Formula; Space group; System; Functional; Remark; Result
amorphous Zr2Al2O7; -; reaction Al-O + HCl → Al-Cl + H-O of one molecule with one Al-O bond, at one 1.78 Å bond picked for a low transition state, with the attacked Al bonded to 4 O, and the leaving O to 1 Al and 2 Zr at angles of 93° and 104° to the bond; r²SCAN+rVV10; a learned potential made the glass; calculated supercell bandgap at the Γ point prior to insertion of the molecule 3.92 eV
a-In–Ga–Zn–O with cation ratio In:Ga:Zn = 3:1:2; -; "Zn atom (bonded to 5 O; 2.77 Å from the defect) at interstitial H (charge -1; as H on metal; nearest metals In at 1.9 Å, In at 2.0 Å, Zn at 2.3 Å, Zn at 2.8 Å and In at 3.2 Å)"; DFT (r2SCAN); "such values missed their lab check; a learned potential made the glass; usually not the lowest form at this charge"; "⁶⁷Zn quadrupole coupling constant (C_Q) 27.3 MHz; ηQ 0.82"
disilicon dinitride oxide; Cmc2_1, #36; substitutional fluorine on the oxygen site paired with substitutional aluminum on the silicon site, charge -1, spin 1/2, about C1 symmetry, nucleus: N with 3 Si at 1.71 to 1.78 Å, 1.78 Å from the atom with the most spin; hybrid DFT (HSE06); this charge is never the stable one; p-projected spin magnetization within the atom's PAW sphere 0.057 electrons
β-Si3N4(0001) with 6.0 OH and 6.0 NH per nm²; -; "band of the bend of NH bonded to two Si (the higher in wavenumber of 2 such; one mode per cell) at the reacting site before the step O-H* + SiMe3(NMe2) → O-SiMe3* + HNMe2, 1.5 nm² cell"; DFT-PBEsol; not checked against measurements; surface-normal component of the infrared intensity per cell 9.9 km/mol
wurtzite ZnO(10-10) with a hydroxylated surface: terminal OH 3.0 nm⁻², bridging OH 3.0 nm⁻², H2O 3.0 nm⁻²; -; reaction O-H* + Ti(OiPr)4 → O-Ti(OiPr)3* + iPrOH (first ligand exchange), 1.34 nm² surface cell; r²SCAN+rVV10; -; bond distance of the new Ti-O bond in the product state 1.88 Å
HfO2(-111) (monoclinic, hydroxylated, 2.3 terminal OH nm⁻² + 2.3 bridging OH nm⁻²); -; "surface Hf atom (bonded to 5 O, and to C of the adsorbate; 1.8 Å below the adsorbate-free surface's top heavy atom) beside intact adsorbed CF2, surface concentration Γ = 0.76 nm⁻²"; r²SCAN ΔSCF on r²SCAN+rVV10 geometries; "its lab check passed, but had no case like this; at best metastable, as a reacted form is lower; a bond of the surface opens; less sure for a transition metal in a compound"; "Hf 4f7/2 binding energy shift relative to the substrate peak -0.05 eV; Hf 4f7/2 CLS in the initial-state approximation, relative to the substrate peak -0.11 eV; final-state relaxation term in BE(Hf 4f7/2) − BE(substrate Hf 4f7/2) 0.06 eV"
C diffusion along the coincidence interface of Ru(0001) with N-terminated WC-type TaN(0001); -; 16:13 supercell match, relative rotation 13.9°, with the strain (2.2% and 2.2%) applied to TaN; DFT (r2SCAN); "this method missed its lab check; an idealized interface"; solute segregation energy from the preferred site in bulk ruthenium (negative for binding) -0.62 eV
Si(100)-(2×1), with one H on each dimer atom; -; those unreacted Si-H bonds that were held in place (4 per cell) around the step Si-H* + SiCl4 → Si-SiCl3* + HCl, 1.2 nm² cell; finite-field PBEsol; "not checked against measurements; each bond is taken as a local mode"; summed IR stretch intensity (before the step, E ⊥ surface) 55 km/mol
layered hexagonal (held flat) AlN with Ca on 16.7% of the cation sites and Hf on 16.7% of the cation sites; -; clamped to the wurtzite phase's (0001) plane at -1% biaxial strain, one quasi-random Al32Ca8Hf8N48 cell; r²SCAN+rVV10; -; "CN_eff(Al) 3.4; mean interatomic distance from Al to its bonded neighbors 1.842 Å; CN_eff(Ca) 4.4; mean interatomic distance from Ca to its bonded neighbors 2.213 Å; CN_eff(Hf) 4.2; mean interatomic distance from Hf to its bonded neighbors 2.045 Å"
gaseous OsO2F2; -; name: difluorodioxoosmium; binary-encounter-Bethe (BEB) theory on G0W0 levels//ωB97X-D3(BJ); not checked against measurements; "total electron ionization cross section at 100 eV 9.74 Å²; total electron ionization cross section at 200 eV 8.72 Å²; total electron ionization cross section at 500 eV 5.66 Å²; total electron ionization cross section at 1000 eV 3.57 Å²"
InSb (F-43m) with Sc replacing 3.12% of the In atoms (4.5×10²⁰ cm⁻³); -; neutral dopant repeated periodically, cell clamped at the dopant-free r2SCAN+rVV10 lattice, SO coupling ignored; DFT (r2SCAN); not checked against measurements; impurity scattering potential for electrons (rms matrix element times cell volume) at q = 0.83 Å⁻¹ and 0.74 eV from the conduction band edge 130 eV Å³
gallium nitride; -; tungsten interstitial, in the q = 0 charge state; DFT (r2SCAN); metastable, as the same atoms form a lower defect; "Bader effective charge of an individual N atom at a distance of 1.8 Å from the defect center -1.44 e; Bader effective charge of an individual N atom at a distance of 2.2 Å from the defect center -1.62 e; Bader effective charge of an individual N atom at a distance of 2.3 Å from the defect center -1.62 e; mean QTAIM charge q(Ga) of 2 atoms 2.3 Å from the centre of the defect 1.10 e; Bader effective charge of an individual Ga atom at a distance of 2.5 Å from the defect center 1.55 e; Bader effective charge of an individual Ga atom at a distance of 2.7 Å from the defect center 1.58 e"